Simulation summary

* CaFeOTe (P2₁/m): r2SCAN ⟨d⟩ from the Te site to its 2 NNs 3.067 Å
* SbNTe (P2₁/c): rVV10 ⟨d⟩ from the Te site to its 2 NNs 2.880 Å